Calculated properties

Ca6Al2C (C2/m) by DFT (PBEsol) -> avg. NN distance at the C site (6 neighbors) 2.399 Å